Compound	Symmetry	Functional	Remark	Result
monoclinic Ru8SiGe3	Pm	PET-OMat-S (machine-learned potential)	-	modulus of rigidity (Hill average) 91.55 GPa; VRH Young's modulus 243.0 GPa; frequency of the highest optical mode at Γ in the computed cell 344.0 1/cm; enthalpy of mixing ΔH_mix from the Pnma end members Ru2Si and Ru2Ge 3.378 meV/atom; ν_VRH 0.327; longitudinal wave velocity of the polycrystalline aggregate 5.814 km/s
monoclinic RhIrMn3Se8	Cm	MACE-MPA-0 (machine-learned potential)	not the ground state	modulus of rigidity (Hill average) 14.67 GPa; VRH Young's modulus 39.26 GPa; frequency of the highest optical mode at Γ in the computed cell 233.9 1/cm; enthalpy of mixing ΔH_mix from the C2/m end members Mn3Rh2Se8 and Mn3Ir2Se8 -0.359 meV/atom; ν_VRH 0.338; longitudinal wave velocity of the polycrystalline aggregate 3.103 km/s
TaIr4Al5	P4/mmm	PET-OMat-S (machine-learned potential)	-	modulus of rigidity (Hill average) 106.6 GPa; VRH Young's modulus 273.0 GPa; elastic constant C11 364.2 GPa; elastic constant C12 119.5 GPa; elastic constant C13 154.1 GPa; elastic constant C33 286.0 GPa
Au3Ag3Al2	P-62m	EAM (force field)	-	modulus of rigidity (Hill average) 13.98 GPa; VRH Young's modulus 40.04 GPa; elastic constant C11 104.4 GPa; elastic constant C12 96.27 GPa; elastic constant C13 78.91 GPa; elastic constant C33 178.1 GPa
WC-type ZrTe	-	PET-OMAD-S (machine-learned potential)	-	modulus of rigidity (Hill average) 64.27 GPa; VRH Young's modulus 158.7 GPa; elastic constant C11 144.3 GPa; elastic constant C12 52.17 GPa; elastic constant C13 81.11 GPa; elastic constant C33 210.5 GPa
monoclinic Hg4TeSO8	P2	MACE-MPA-0+D3(BJ) (machine-learned potential)	-	modulus of rigidity (Hill average) 11.33 GPa; VRH Young's modulus 30.86 GPa; frequency of the highest optical mode at Γ in the computed cell 1124 1/cm; enthalpy of mixing ΔH_mix from the P2/c end members Hg2SO4 and Hg2TeO4 9.201 meV/atom; ν_VRH 0.362
triclinic BiBaLiI3Cl3	P1	r2SCAN	-	modulus of rigidity (Hill average) 7.17 GPa; VRH Young's modulus 19.28 GPa; frequency of the highest optical mode at Γ in the computed cell 265.6 1/cm; ν_VRH 0.344; longitudinal wave velocity of the polycrystalline aggregate 2.637 km/s; transverse elastic wave velocity in the polycrystal 1.285 km/s
tetragonal TlNa2PS4	I-42m	PET-OMat-S (machine-learned potential)	doubtful: the cell is unstable against strain in DFT	modulus of rigidity (Hill average) 5.79 GPa; VRH Young's modulus 16.10 GPa; elastic constant C11 46.18 GPa; elastic constant C12 16.94 GPa; elastic constant C13 17.56 GPa; elastic constant C33 28.58 GPa
trigonal InBa3Sb2O9	P-3m1	MACE-MPA-0 (machine-learned potential)	-	modulus of rigidity (Hill average) 79.68 GPa; VRH Young's modulus 193.9 GPa; elastic constant C11 219.9 GPa; elastic constant C12 60.56 GPa; elastic constant C13 60.58 GPa; elastic constant C33 223.3 GPa
monoclinic Cu5Co3	P2/m	EAM (force field)	-	modulus of rigidity (Hill average) 58.56 GPa; VRH Young's modulus 152.2 GPa; frequency of the highest optical mode at Γ in the computed cell 295.1 1/cm; ν_VRH 0.299; longitudinal wave velocity of the polycrystalline aggregate 4.798 km/s; transverse elastic wave velocity in the polycrystal 2.567 km/s
monoclinic Pt4La3Ge2	C2/m	MACE-MPA-0 (machine-learned potential)	-	modulus of rigidity (Hill average) 19.07 GPa; VRH Young's modulus 53.00 GPa; ν_VRH 0.390; longitudinal wave velocity of the polycrystalline aggregate 3.125 km/s; transverse elastic wave velocity in the polycrystal 1.328 km/s; θD from elastic constants 157.4 K
Mg2Zn3S5	C2	HSE06	-	modulus of rigidity (Hill average) 27.69 GPa; VRH Young's modulus 73.18 GPa; ν_VRH 0.321; longitudinal wave velocity of the polycrystalline aggregate 5.735 km/s; transverse elastic wave velocity in the polycrystal 2.943 km/s; θD from elastic constants 355.5 K